Simulation summary

crystal  case  functional  remark  d_min(N–Si) [Å]  largest bond length d(N–Si) [Å]  N(surface)-Hf(adsorbate) bond distance [Å]
bare β-Si3N4(10-10)  surface N atom (bonded to 2 Si, and to Hf of the adsorbate; level with the adsorbate-free surface's top heavy atom; one of 2 alike) beside reacted HfCl4 (split into Cl2Hf (on N and Si) and 2 × Cl (on Si)), coverage 0.76 per nm²  r2SCAN+rVV10  other products may be lower  1.73  1.74  2.01